DFT results

a-TiO2, reaction Ti-O + NH3 → Ti-NH2 + H-O of one molecule with one Ti-O bond, at one 1.79 Å bond picked for a low product, with the attacked Ti bonded to 5 O, and the leaving O to 2 Ti at an angle of 138° to the bond, at the transition state by r2SCAN+rVV10 (remark: a learned potential made the glass; other bonds change too; the attacked bond doesn't fully break) -> Bader effective charge of the Ti being attacked 2.26 e, Bader charge on the leaving O atom -1.18 e, Bader charge of the molecule-derived N -1.33 e, net atomic charge of the transferred H from Bader analysis 0.57 e